Calculated properties

Crystal; Space group; Functional; Result
Rb3HgGe2Br9; P-3m1; r²SCAN+rVV10; "4p orbital population per Rb atom (occupied states) 6.0; centre of gravity of the occupied Rb 4p states with respect to the top of the valence band -10.83 eV; 5d orbital population per Hg atom (occupied states) 10; centre of gravity of the occupied Hg 5d states with respect to the top of the valence band -6.80 eV; 4s orbital population per Ge atom (occupied states) 1.9; centre of gravity of the occupied Ge 4s states with respect to the top of the valence band -6.76 eV"
C10H10AgF6N4PS; P21212; r²SCAN+rVV10; enthalpy of formation -0.63 eV per atom
Ta3B2P; P63/mmc; DFT (r2SCAN); (ρλ)_max (worst transport axis) 42.4 ×10⁻¹⁶ Ω m²
CaIn6Ga2; C2/m; DFT (r2SCAN); "shortest In–Ga bond length 2.82 angstrom; shortest In–In distance 3.08 angstrom; shortest Ca–Ga bond length 3.16 angstrom"
Sr2Au4Ga3Sb; P-4m2; DFT (r2SCAN); "bare intraband plasma frequency ħω_p 4.66 eV; smallest principal Drude plasma energy ħω_p 2.93 eV; lowest-energy plasmon 12.28 eV; plasmonic quality factor −ε_1/ε_2 at 633 nm 0.49; solar absorptance at zero transmittance 35 %; T_lum (film thickness 10 nm) 30 %"
WPtCu; P4/nmm; DFT (r2SCAN); "color coordinate L* 83; CIELAB a* (+ red, − green) 1; CIE b* 3; C* 3"
MgMnRh2; P4/mmm; DFT (r2SCAN); (ρλ)_max (worst transport axis) 14.3 ×10⁻¹⁶ Ω m²
CaIn; Pm-3m; DFT (r2SCAN); "ε_2 at 0.5 eV excluding the intraband (Drude) term 1.6; ε_2 at 0.75 eV excluding the intraband (Drude) term 8.9; ε_2 at 1 eV excluding the intraband (Drude) term 12; ε_2 at 1.25 eV excluding the intraband (Drude) term 16; ε_2 at 1.5 eV excluding the intraband (Drude) term 20; ε_2 at 2 eV excluding the intraband (Drude) term 10"
Ta2Ru3Rh3; Pmmm; DFT (r2SCAN); "reflection dip wavelength λ_dip 680 nm; R at the reflectance dip 55 %"
CaMgAsBr; R-3m; r²SCAN+rVV10 shifted to the HSE06 gap; "n(E ⊥ c) at 589 nm 2.50; index of refraction for c-polarized light (589 nm) 2.44"
Ca2Co3Ir2B4; Fmmm; DFT (r2SCAN); "G 112 GPa; elastic modulus (E) 276 GPa; Poisson's ratio 0.23; theoretical density 8.51 g/cm3; inverse volume compressibility 169 GPa; universal anisotropy 0.16"
Ag3Sc3AlS8; R-3m; DFT (r2SCAN); cell volume per atom 19.9 Å3/atom